Computed values

crystal	system	method	remark	result
(101) face of low cristobalite (SiO2) bearing 4.9 Cl atoms per nm²	etch step (*O)SiCl3 + HCl(g) → *OH + SiCl4(g) (HCl breaking the last Si-O back bond; once the site has reacted with 2 HCl), 1.63 nm² supercell	r2SCAN+rVV10	this method missed its lab check on barriers	E_a (from the adsorbed state) 1.47 eV; relative TS energy (separated reactants = 0) 1.26 eV; backward barrier from the surface-bound products 1.19 eV; ΔE_overall (maximum of later-state minus earlier-state energy, incl. desorption) 1.47 eV
C(100)-(2×1):H diamond with one H per dimer C	etch step (*C)2(*CH)CH + H2O(g) → (*C)2CH(OH) + *CH2 (H2O breaking the C-C dimer bond), 1.01 nm² supercell	HSE06-D3(BJ)//r2SCAN+rVV10	r2SCAN+rVV10 missed its lab check on barriers; the saddle may be that of another motion	E_a (from the adsorbed state) 3.83 eV; relative TS energy (separated reactants = 0) 3.71 eV; ΔE‡_rev 2.02 eV; effective activation energy E_a,eff (greatest rise from any state to any later state) 3.83 eV
surface-fluorinated bixbyite-type Y2O3(111) with 3.1 F atoms/nm² in bridging positions	etch step *YF2 + *O + HF(g) + HF(g) → *YF2-F + *O-H + HF(g) (HF splitting its H-F bond over YF2 and O, with a second HF as the proton's relay), 1.94 nm² supercell	r2SCAN+rVV10	not checked against measurements; a barrierless path may exist; a higher saddle may lie on the way; no saddle was found	activation energy E_a referenced to the path's starting point 1.31 eV
hydroxylated m-HfO2(001) slab carrying 7.6 bridging OH groups per square nanometre	reaction O-H* + O-SiH2(NEt2)* → (O)2SiH2* + HNEt2 (later ligand exchange; following O-H* + SiH2(NEt2)2 → O-SiH2(NEt2)* + HNEt2; the grafted Si is bonded to one O of the surface), 1.06 nm² surface cell	HSE06-D3(BJ)//r2SCAN+rVV10	r2SCAN+rVV10 missed its lab check on barriers	energy barrier 0.90 eV; backward activation energy from the adsorbed product complex 1.61 eV
α-Al2O3(0001) bearing 15.3 bridging OH per nm² (hydroxylated)	reaction O-H* + TiBr4 → O-TiBr3* + HBr (first ligand exchange), 1.37 nm² surface cell	r2SCAN+rVV10	this method missed its lab check on barriers	activation energy E_a measured from the adsorbed state 1.00 eV; relative energy of the TS (separated reactants = 0) -0.28 eV; reverse barrier (from the adsorbed state) 1.24 eV; effective activation barrier E_eff (maximum height of any state above any preceding state, desorption included) 1.00 eV
amorphous SiC:H with a hydrogen content of 42 at.% (simulation cell Si40C44H60)	reaction Si-C + HBr → Si-Br + H-C of one molecule with one Si-C bond, for the bond that gave the lowest TS in the search	r2SCAN on r2SCAN+rVV10 geometries	barely checked against measurements; the glass is a bond-switching model; probably about 0.2 eV too low, to judge by coupled cluster on molecules; counts from a state in which the molecule or bond has already parted; the molecule is no longer intact at the start	E_TS − E(lowest state of the molecule beside the bond) 0.51 eV
otherwise clean germanium (001)-(2×1) surface	reaction Cl* + H* → HCl(g) (recombinative desorption) at facing atoms of two dimer rows (Ge-Cl and Ge-H), surface cell area 2.56 nm²	HSE06-D3(BJ)//r2SCAN+rVV10	r2SCAN+rVV10 missed its lab check on barriers	reaction barrier 1.37 eV; backward barrier from the adsorbed products 0.23 eV; ΔE‡_overall, largest rise from any state to a subsequent one, desorption step included 1.55 eV
bixbyite-structure In2O3(111) fluorinated to 3.4 F per nm²	ligand transfer F* + GaCl3 → Cl* + GaFCl2, which hands Cl to a top In atom (originally bonded to 3 O and 3 F), surface unit cell of 1.78 nm²	RPBE//r2SCAN+rVV10	r2SCAN+rVV10 missed its lab check on barriers; a higher saddle may lie on the way; the reagent may bind far more strongly at the surface's O	E_a from the adsorbed state 1.54 eV
amorphous HfF4 (a-HfF4)	ligand transfer F* + SiBr4 → Br* + SiFBr3, which hands Br to a top Hf atom (originally bonded to 6 F), surface unit cell of 1.39 nm²	rev-vdW-DF2//r2SCAN+rVV10	r2SCAN+rVV10 missed its lab check on barriers; one site of one small amorphous model	E_a from the adsorbed state 0.68 eV; transition-state energy vs. reactants at infinite separation 0.27 eV; backward barrier from the adsorbed product state 0.74 eV; max_(i<j) (E_j − E_i) along the reaction path, including desorption 0.68 eV
(110) surface of niobium carrying 0.8 F per nm² on the terrace	etch step *NbF4 + *F → NbF5(g) (the Nb is an adatom, and takes F from the terrace), surface unit cell of 1.23 nm²	rev-vdW-DF2//r2SCAN+rVV10	not checked against measurements; a higher saddle may lie on the way	activation energy E_a 0.73 eV
2×1-reconstructed Ge(001), otherwise H-terminated	reaction SiH3Cl(g) → SiH3* + Cl* (dissociative adsorption; SiH3 goes to the Ge atom and Cl to the Sn atom) at neighbouring atoms of two dimers in one row (bare Ge and bare Sn), surface cell area 2.56 nm²	HSE06-D3(BJ)//r2SCAN+rVV10 with a ωB97M-V cluster correction	r2SCAN+rVV10 missed its lab check on barriers	E_a from the adsorbed state 0.63 eV; saddle-point energy relative to the separated reactants 0.03 eV; backward reaction barrier 1.82 eV; ΔE‡_overall, largest rise from any state to a subsequent one 0.63 eV
bare monoclinic WO3(001)	etch step F2(g) → F (on 1 O) + F (on 1 W) (F2 breaking its F-F bond), 1.08 nm² cell	HSE06-D3(BJ)//r2SCAN+rVV10	not checked against measurements; a lower path may exist	E_a from the adsorbed state 0.74 eV; transition-state energy vs. reactants at infinite separation 0.66 eV; backward reaction barrier 1.61 eV; max_(i<j) (E_j − E_i) along the reaction path 0.74 eV
otherwise H-covered 4H-SiC(0001) with bilayer steps	reaction CH3* + H* → CH2* + H2(g) (elimination from an adsorbed fragment; the group's H leaves with the other site's H) at two neighbouring atoms of a step's edge (C-CH3 and C-H), 2.62 nm² cell	HSE06-D3(BJ)//r2SCAN+rVV10	not checked against measurements; a lower path may exist; the saddle may be that of another motion	reaction barrier 4.35 eV; backward barrier from the adsorbed products 0.33 eV
a-Si:H with 10 at.% H (H12Si108 model)	reaction Si-Si + HBr → Si-Br + H-Si of one molecule with one Si-Si bond, at one typical 2.29 Å bond, attacked Si bonded to 1 H and 3 Si, leaving Si bonded to 4 Si at 103°, 113° and 123° to the bond	PBE0-D3(BJ) on r2SCAN+rVV10 geometries	barely checked against measurements; a learned potential made the glass; probably about 0.2 eV too low, to judge by coupled cluster on molecules; next to no barrier is left with zero-point energy; the attacked bond doesn't fully break	E_TS − E(lowest state of the molecule beside the bond) 0.11 eV
Br-terminated Si(111) (one Br per surface Si atom)	etch step (*Si)3SiBr + H2O(g) + H2O(g) → (*Si)3Si(OH) + HBr(g) + H2O(g) (H2O replacing Br, with a second H2O as the proton's relay), 1.15 nm² supercell	RPBE//r2SCAN+rVV10	r2SCAN+rVV10 missed its lab check on barriers	E_a (from the adsorbed state) 2.33 eV; relative TS energy (separated reactants = 0) 2.24 eV; backward barrier from the surface-bound products 2.44 eV
bare Ni(111) surface	etch step HF(g) → F (on 3 Ni) + H (on 3 Ni) (HF breaking its H-F bond), surface unit cell of 0.83 nm²	rev-vdW-DF2//r2SCAN+rVV10	not checked against measurements	E_a from the adsorbed state 0.51 eV; transition-state energy vs. reactants at infinite separation 0.39 eV; backward reaction barrier 1.03 eV; max_(i<j) (E_j − E_i) along the reaction path 0.51 eV